First-principles data

Calculations on an In atom (bonded to 6 O; 3.86 Å from the defect) at an O vacancy (charge +2; the missing O was bonded to 1 In and 2 Ga; nearest metals In at 2.1 Å, Ga at 2.2 Å, Ga at 2.4 Å, Ga at 3.0 Å and Ga at 3.7 Å) in amorphous In-Ga oxide (In:Ga = 1:2) with r²SCAN (remark: such values missed their lab check, which had only other elements; a learned potential made the glass; includes a lasting rearrangement of the glass) yield a ¹¹⁵In NMR quadrupolar coupling parameter C_Q of -155 MHz and an EFG asymmetry parameter η of 0.50. Calculations on an O atom (neighbours Ga at 1.85 Å (which has 4 O), Zn at 1.90 Å (4 O), Ga at 1.93 Å (3 O); 3.07 Å from the defect) at an O vacancy (charge 0; the missing O was bonded to 1 Ga and 2 Zn; nearest metals Zn at 1.6 Å, Ga at 1.6 Å, Zn at 2.1 Å, Zn at 3.3 Å and Ga at 3.3 Å) in In-Ga-Zn oxide (amorphous, 1:1:2 metal atomic ratio) with LAK with a full core hole on r2SCAN geometries (remark: such values missed their lab check; a learned potential made the glass; includes a lasting rearrangement of the glass) yield an E_onset(with defect) − E_onset(without defect) for the same atom's O K-edge absorption of -0.43 eV and an O K-edge NEXAFS centroid shift referenced to the same atom without the defect of 0.05 eV. Calculations on an O atom (bonded to 3 Ga; 3.24 Å from the defect) at an O vacancy holding two H (charge 0; as two H on metals; the missing O was bonded to 3 Ga; nearest metals Ga at 1.9 Å, Ga at 2.2 Å, Ga at 2.6 Å, Ga at 2.7 Å and Ga at 2.9 Å) in amorphous Ga2O3 (a-Ga2O3) with r²SCAN (remark: not checked against measurements; a learned potential made the glass; with the core hole its sign may differ) yield an O 1s binding energy shift without final-state effects, relative to the O average in the defect-free film of 0.42 eV and an O 1s binding energy shift in the initial-state approximation, relative to the same atom without the defect of 0.16 eV. Calculations on the reaction O-H* + O-B(OH)2* → (O)2B(OH)* + H2O (condensation; following O-H* + BCl3 → O-BCl2* + HCl and then O-BCl2* + H2O → O-BCl(OH)* + HCl and then O-BCl(OH)* + H2O → O-B(OH)2* + HCl; the grafted B is bonded to one O of the surface) on a-SiO2 with 4.1 OH/nm² (1.45 nm² surface cell) with ωB97M-V//r2SCAN+rVV10 (remark: not checked against measurements; one patch of a glass that a learned potential made) yield an overall reaction energy, products separated of 0.29 eV, an energy of reaction to the separated products, best of the sites examined of 0.14 eV, a reaction energy, final state = products on the surface before desorption of -0.13 eV and a desorption energy of the gaseous product of 0.43 eV. With r2SCAN+rVV10, we obtain for a surface O atom (bonded to 3 Cu, and to Si of the adsorbate; 0.1 Å above the adsorbate-free surface's top heavy atom) beside reacted SiCl4 (split into Cl3Si (on Cu and O) and Cl (on Cu)) on clean Cu2O(111) slab (adsorption density 0.81 nm⁻²) (remark: another termination may be more stable; the surface is metastable, as it has a lower form; includes a rearrangement of the slab; other products may be lower) a length of the shortest oxygen–copper bond of 1.95 Å, a maximum O–Cu bond length of 2.05 Å and an O–Si(ads) bond length of 1.61 Å. With PBEsol on HSE06 geometries, we obtain for vanadium (V, which isn't a vacancy) on Si's site next to a vacancy of C in 4H-SiC in P63mc (4H polytype, charge +1, spin 1, on the hexagonal site of C and the hexagonal site of Si, about C3v symmetry, nucleus: Si with 4 C at 1.88 to 1.91 Å, 5.23 Å from the atom with the most spin, mean of 6 alike) (remark: rough, as it's sensitive to the k-mesh; the isotropic part lacks core polarization) an isotropic hyperfine constant a(²⁹Si) of -2.10 MHz and a ²⁹Si dipolar hyperfine coupling T (A∥ = a_iso + 2T) of -0.65 MHz. Calculations on a free-standing (100) film of 6 cation layers cut from polar orthorhombic (Pca21) ZrO2 (polar axis c, with 1 × (O replaced by NH) on each face per 26 Å² cell) with HSE06 on r2SCAN+rVV10 geometries (remark: not checked against measurements; the bare film is only metastable; sensitive to the arrangement of H) yield an ionization energy shift with respect to the bare film (referenced to the bulk band edge, average of both faces) of -1.02 eV. Calculations on a surface Hf atom (bonded to 6 O, and to O of the adsorbate; 2.0 Å below the adsorbate-free surface's top heavy atom) beside intact adsorbed EtOH on hydroxylated monoclinic HfO2(-111) slab carrying 2.3 terminal OH groups, 2.3 bridging OH groups and 2.3 H2O molecules per square nanometer of surface (adsorption density 0.76 nm⁻²) with HSE06 ΔSCF on r2SCAN+rVV10 geometries (remark: its lab check passed, but had no case like this; less sure for a transition metal in a compound) yield a Hf 4f7/2 core-level shift with respect to the substrate line of 0.29 eV. With r2SCAN on HSE06 geometries, we obtain for a Mn dopant on an Al site in wurtzite aluminum nitride (charge +2, spin 1, about C3v symmetry, nucleus: Al with 4 N at 1.86 to 2.00 Å, 3.1 Å from the atom with the most spin, mean of 3 alike) (remark: the isotropic part lacks core polarization) a ²⁷Al Fermi contact coupling A_iso of 7.57 MHz and a ²⁷Al dipolar hyperfine coupling b (A_∥ = a_iso + 2b) of 1.21 MHz. With HSE06, we obtain for an Ir dopant on an Al site in corundum (alumina) (charge +3, spin 3/2, about C3 symmetry, nucleus: O with 3 Al at 1.92 to 2.15 Å and 1 Ir at 1.94 Å, 1.94 Å from the atom with the most spin, mean of 3 alike) a Fermi contact hyperfine coupling a_iso of ¹⁷O of -2.41 MHz, an A_dip(¹⁷O) (A∥ = A_iso + 2A_dip) of -3.77 MHz, a C_Q(¹⁷O) of -4.68 MHz, an EFG asymmetry parameter η of 0.58, a local spin population from Voronoi analysis of 0.099 electrons and a site-projected net spin of s character (PAW sphere) of 0.001 electrons. With r²SCAN, we obtain for an O atom (bonded to 4 In at 2.09 to 2.41 Å) in amorphous In-Ga mixed oxide with a molar In-to-Ga ratio of 3:1 (non-defective cell, melt-quench realization 8) (remark: such values missed their lab check; a learned potential made the glass; the sign means little, as η is near 1) a C_Q (e²qQ/h) of ¹⁷O of 3.03 MHz and an EFG asymmetry parameter η of 0.93. With rev-vdW-DF2//r2SCAN+rVV10, we obtain for the (0001) surface of GaN, three quarters of its topmost gallium atoms capped by NH2 and the remainder by NH3, following adsorption of 1.9 HF per square nanometer (1.05 nm² surface cell) (remark: the polar slab has an unscreened field) a shift of the vacuum level from the unmodified surface, relative to the potential deep in the slab of -0.28 eV. With r2SCAN on r2SCAN+rVV10 geometries, we obtain for the reaction La-O + NH3 → La-NH2 + H-O of one molecule with one La-O bond in non-crystalline La2Si2O7 (at one 2.16 Å bond selected for low transition-state and product energies, attacked La coordinated by 6 O, leaving O by 3 La, La–O–La angles of 127° and 138° to the breaking bond) (remark: barely checked against measurements; a learned potential made the glass; probably about 0.2 eV too low, to judge by coupled cluster on molecules; the search is unsure in glasses with a metal; the attacked bond doesn't fully break) a relative TS energy ΔE_TS (w.r.t. the gas-phase reactant and guest-free glass) of 0.22 eV and a barrier to reaction from the molecule's energetically most favourable state beside the bond of 1.07 eV. Calculations on a C atom (in C4H12N2Ti; bonded to 3 H and N; one of 4 alike) of the adsorbed product of the step Ti(NMe2)3* → Ti(NMe2)2* + NMe2* (earlier: Ti(NMe2)4 dissociates at its bond to NMe2) on bare Ru(0001) surface (adsorption density 0.99 nm⁻²) with RPBE ΔSCF on r2SCAN+rVV10 geometries (remark: not checked against measurements; the product may have lower forms) yield a core-level C 1s binding-energy shift (relative to C bonded to 3 H and N in gaseous Ti(NMe2)4, a mean over 8 such atoms, after adding the adsorbate-free surface's work function) of -0.53 eV. Calculations on a primary knock-on boron atom in boron nitride (BN) in No. 216 (single 61.6 eV recoil event, 4 N nearest neighbours, 184-atom supercell at 0 K, initial velocity ~3° from [-1-1-1] and 68° from the vector to one of those neighbours, aimed to miss the N atom 4.7 Å ahead by 0.2 Å) with r²SCAN (remark: not checked against measurements) yield a stored energy of the relaxed damage of 14.18 eV. With r2SCAN on PBEsol geometries, we obtain for random vacancies on the Al sublattice of AlY in No. 63 (6.2 defects per 100 lattice sites, i.e. 12% of the Al sublattice) (remark: even the perfect host changes shape in PBEsol, so it may not keep this structure; many defects may have changed form on relaxing; a cell changed shape, which a film might not allow; not fully relaxed) a rough proportion of the projected density of states (PDOS) at the Fermi energy due to yttrium of 91 % and a rough proportion of the projected density of states (PDOS) at the Fermi energy due to aluminum of 9 %.